Compound & System & Functional & Remark & TS energy (relative to the isolated molecule and bare glass) [eV] & E_TS − E(lowest state of the molecule beside the bond) [eV] \\
\hline
glassy SiO2 & reaction Si-O + HCl → Si-Cl + H-O of one molecule with one Si-O bond, scission of a representative 1.62 Å bond, with 4 O around the attacked silicon and 2 Si subtending 142° at the leaving oxygen & rev-vdW-DF2 on r²SCAN+rVV10 geometries & barely checked against measurements; a learned potential made the glass; probably about 0.2 eV too low, to judge by coupled cluster on molecules & 1.54 & 1.81 \\